Formula  Space group  System  Functional  Remark  Result
anatase TiO2 with 1 Al for Ti and 1 Ta for Ti in 16 formula units  -  lowest arrangement found, stress-free, space group Pmm2, the ideal anatase cell's axes a ≤ b  PBEsol  not checked against measurements  cell parameter a 3.770 Å; lattice parameter b 3.771 Å; c-axis length 9.568 Å; V_f.u. 34.01 Å3
Y-doped polar orthorhombic HfO2 (Pca2₁) with Y on 18.8% of cation sites and charge-compensating vacancies on 4.69% of O sites  -  no applied stress, one SQS realization with cell contents Hf26Y6O61  HSE06  not checked against measurements; the polar phase is strongly distorted  unit-cell parameter a 5.219 Å; lattice constant b 5.108 Å; unit-cell parameter c 5.132 Å
perovskite SrTiO3 with 1 Zr for Ti in 4 formula units  -  (111) film clamped to the lattice of SrRuO3, space group P1, pseudocubic axes a ≤ b ≤ c  r2SCAN+rVV10  not checked against measurements; for one orientation of the dopants  cell parameter a 3.916 Å; lattice parameter b 3.924 Å; c-axis length 3.962 Å; V_f.u. 60.87 Å3; average bond angle at the anions bridging octahedra 167.0 deg; maximum absolute deviation of the lattice angles α, β, γ from 90° 1.0 deg
Ru3Al2B2  Cmmm  lattice parameters ordered b > a > c  r2SCAN  -  a-axis lattice constant 3.023 Å; lattice parameter b 17.646 Å; c-axis length 2.920 Å
wz-GaN with a cation-site Sc concentration of 50%  -  (0001) epitaxial film, +2% biaxial strain, alloy modeled by one Ga24Sc24N48 SQS  r2SCAN  not checked against measurements  unit-cell parameter a 3.451 Å; unit-cell parameter c 4.954 Å
boron-doped Al0.67Sc0.33N, hexagonal BN-like polymorph with planarity enforced, 16.7% cation-site doping  -  epitaxially strained to the (0001) plane of the wurtzite phase at 0% biaxial strain, single Al24Sc16B8N48 SQS  PBEsol  not checked against measurements  unit-cell parameter a 3.222 Å; unit-cell parameter c 4.676 Å
wurtzite-type Al0.67Sc0.33N doped with silicon on 4.17% of the cation sites and carbon on 4.17% of the anion sites  -  no applied stress, one SQS realization with cell contents Al30Sc16Si2C2N46  LDA  not checked against measurements  unit-cell parameter a 3.248 Å; unit-cell parameter c 4.904 Å
wurtzite-phase GaN  -  (0001)-oriented film, +2% biaxial strain  r2SCAN+rVV10  not checked against measurements  unit-cell parameter a 3.240 Å; unit-cell parameter c 5.124 Å